Simulation summary

With HSE06, we obtain for P substituting for O (5-fold site) in Ba2LaNbO6 (C2/m) (1 in 24) a unit-cell parameter a of 10.54 Å, a cell length b of 6.051 Å, a lattice parameter c of 6.177 Å, an average distance from the impurity site to its closest neighbour of 2.541 Å and a relative variation of the volume per atom of 3.415 %.